Computed values

compound  symmetry  case  functional  remark  binding energy of interstitial C to the vacancy (positive if they attract, without zero-point energy) [eV]  binding energy of interstitial C to the vacancy (positive if they attract, with zero-point energy from r2SCAN) [eV]
niobium mononitride (NbN)  P$\bar{6}$m2  carbon trapped by the niobium vacancy, C coordination: 1 N, host N off-site  RPBE on rescaled r2SCAN geometries  not checked against measurements  1.97  1.98
tungsten disilicide (WSi$_2$)  I4/mmm  carbon trapped by the tungsten vacancy, C in 5-fold Si coordination  r2SCAN+rVV10 on rescaled r2SCAN geometries  not checked against measurements  2.01  2.02
Ta$_5$N$_6$  P6$_3$/mcm  carbon trapped by the nitrogen vacancy, C with 5 Ta and 1 N neighbors  PBEsol on rescaled r2SCAN geometries  not checked against measurements; the real crystal is probably full of vacancies, unlike this ideal one  5.44  5.45